Calculated properties

At the HISS level, an O vacancy with added F near the interface of amorphous Al2O3 on amorphous SiO2 (2.6 Å into the amorphous Al2O3 from interface 1) (remark: one site in one model; shallow levels aren't counted; includes a wider rearrangement of the stack) shows a stable charge state at the VBM of amorphous Al2O3 of 1 e and a q(EF = E_CBM), a-Al2O3 of -1 e.
At the r2SCAN with HSE06 band edges level, Fe on Si's site in HfSiO4 (I41/amd) (remark: a further charge may be stable; this method missed its lab check) shows an upper limit of the stable charge-state range of 2 e.
At the LAK ΔSCF on r2SCAN geometries level, an In atom (with a share of the trapped electrons; neighbours O at 2.16, 2.17, 2.22 and 2.34 Å; nearest metal Zn at 2.80 Å; 1.85 Å from the defect) at an O vacancy holding one H (charge -1; as H on metal; the missing O was bonded to 2 In and 2 Zn; nearest metals In at 1.9 Å, Zn at 2.1 Å, Zn at 2.1 Å, In at 2.2 Å and Zn at 3.5 Å) in a-InZnO (In:Zn = 1:2) (remark: not checked against measurements; a learned potential made the glass; it may ionize in a larger cell; metals trap two of the electrons, and in HSE06 such forms are almost never as stable as charge +1; without the cell's charged background, about 0.2 eV higher per unit of positive charge) shows an In 3d core-level binding energy shift relative to the In average in the defect-free film of -0.73 eV.
At the HSE06 level, the N_O–Na_Mg pair in MgO (charge 0, spin 1, about C2v symmetry, nucleus: Na with 5 O at 2.15 to 2.22 Å and 1 N at 2.24 Å, part of the defect, 2.24 Å from the atom with the most spin) shows an e²qQ/h for ²³Na of 2.32 MHz, a ηQ of 0.16, an atomic spin population (Voronoi partitioning) of 0.022 electrons, a PAW-sphere s spin population of the atom of 0.001 electrons and a p-orbital spin population in the atom's PAW sphere of 0.005 electrons.
At the rev-vdW-DF2//r2SCAN+rVV10 level, the ligand transfer F* + AlCl(CH3)2 → CH3* + AlFCl(CH3), which hands CH3 to a top La atom (originally bonded to 9 F; already with 1 CH3 in place of as many F) on LaF3(0001) (1.33 nm² cell) (remark: r2SCAN+rVV10 missed its lab check on barriers; a higher saddle may lie on the way; a lower path may exist) shows a ΔE‡ relative to the adsorbed state of 2.06 eV, an ETS relative to the separated reactants of 0.49 eV and a reverse activation energy from the adsorbed products of 0.52 eV.
At the LAK on r2SCAN geometries level, Se-doped GaP (F-43m, 6.25% of P sites substituted, 1.5×10²¹ cm⁻³) (periodic array of neutral dopants, at the undoped r2SCAN lattice, no spin-orbit coupling) (remark: not checked against measurements) shows a free-electron count per dopant of 1.
At the ωB97M-V/SMD//B3LYP-D4 level, the aqueous oxidation of the Ge-Ge bond of Ge(OGeH3)3-GeH3 (a cluster model of germanium under its native oxide) by H2O2 (3 further explicit waters, etchant at 1 mol/L, multistep oxidation) (remark: this method missed its lab check) shows a ΔG(separated reactants → reactant complex) at 25 °C of 16.8 kJ/mol, a Gibbs free energy of the intermediate (adduct) relative to the separated reactants at 25 °C of 86.0 kJ/mol, a ΔG‡ of TS2 for Ge–O formation with Ge–Ge cleavage, O–O cleavage and H transfer at 25 °C, measured from the separated reactants of 121.9 kJ/mol and a ΔG(separated reactants → product complex) at 25 °C of -353.6 kJ/mol.
According to r2SCAN+rVV10, the band of the rock of CH3 bonded to Si (the highest in wavenumber of 3 such; 3 modes per cell) at the reacting site before the step O-SiMe3* + SiH2(NEt2)2 → O-SiH2(NEt2)* + SiMe3(NEt2) (earlier: SiMe3(NMe2) binds at O-H and loses NMe2 as HNMe2) on α-cristobalite SiO2(101) with a single-silanol density of 4.9 nm⁻² (1.6 nm² cell) has a band composition (share of the assigned motion) of 71 %.
According to HSE06 on r2SCAN+rVV10 geometries, polar Pca2₁ HfO2 with cation-site fractions of 6.25% Y and 6.25% P (stress-free, one quasi-random Hf28Y2P2O64 cell, uniform polarization reversal through the tetragonal structure) (remark: the tetragonal structure is distorted) has a calculated energy gap (at the transition state) of 5.64 eV.
At the HSE06 level, an unsaturated Si bond (backing atoms Ge, Ge, O) in the vicinity of the boundary between HfO2/SiO2 and Si0.75Ge0.25(001) constrained to the Si in-plane lattice parameter (0.4 Å into the Si0.75Ge0.25 from interface 4, the lower (001) face of Si0.75Ge0.25 against SiO2, total charge 0, reaction: Si• + HF → Si-F + H) (remark: one path at one site in one model; the released atom ends up bonded, not free; an end point may not be fully relaxed; more than one step, with one saddle converged; not checked against measurements) shows an apparent reaction barrier measured from the isolated neutral dangling bond and gaseous HF of 0.89 eV.
At the r2SCAN level, an O atom (bonded to 3 In and 1 Zn; 3.01 Å from the defect) at an O vacancy holding one H (charge +1; as H on metal; the missing O was bonded to 3 In and 1 Zn; nearest metals In at 2.1 Å, In at 2.2 Å, Zn at 2.6 Å, In at 2.7 Å and Zn at 2.9 Å) in In-Ga-Zn oxide (amorphous, 3:1:1 metal atomic ratio) (remark: such values missed their lab check; a learned potential made the glass) shows an electric quadrupole coupling constant C_Q of the O-17 nucleus of 2.86 MHz and an asymmetry parameter η of the electric field gradient tensor of 0.29.
At the PBEsol level, the band of the twist of CH2 bonded to two Mo and O (one mode per cell) at the reacting site after the step OMe* → H2C=O* + H* (earlier: OMe is adsorbed alone) on bare Mo(110) (1.1 nm² cell) (remark: such values missed their lab check in r2SCAN+rVV10; the product may have lower forms) shows a harm. freq. of 1026 cm^-1.
According to r2SCAN+rVV10, a vacuum-separated ZrO2 (101) slab containing 6 cation planes and constructed from the tetragonal structure (space group P42/nmc) (indexed on a 3.6 × 3.6 × 5.2 Å cell, with 2 H2O taken up on each face, doped with 1 La for Zr and 1 interstitial H per 45 Å² cell, dopants in the second cation layer) (remark: not checked against measurements) has an effective coordination number averaged over La sites of 7.7, an average nearest-neighbor bond length of La of 2.442 Å, an average Bader charge on the lanthanum atoms of 2.17 e, a shortest lanthanum–hydrogen distance of 3.37 Å and a bond-vector change averaged over bonds far from the dopants of 0.01 Å.
According to HSE06-D3//r2SCAN+rVV10, PH3 adsorbed on fluorinated monoclinic ZrO2(001), with 7.5 bridging F per nm² (coverage 0.93 per nm², intact) (remark: not checked against measurements) has an E_ads (negative for stable adsorption) of -0.88 eV.
According to ωB97M-V/C-PCM//B3LYP-D4, Si-Si bond oxidation by H2O2 in water (silicon cluster model Si(OH)3-SiH2SiH3) (3 further explicit waters, etchant at 1 mol/L, multistep oxidation) (remark: this method missed its lab check) has an activation free energy at 25 °C (largest rise from the reactants or any earlier minimum) of 109.2 kJ/mol and a common logarithm of the transition-state theory (TST) rate per bond per second in 1 molar etchant at 25 °C of -6.3.
At the CCSD(T)//ωB97X-D3(BJ) level, the gas-phase dissociative electron attachment e⁻ + GaCl2(NEtMe) → GaCl2⁻ + NEtMe (remark: not checked against measurements) shows a 0 K thermochemical limit for the reaction of 0.23 eV.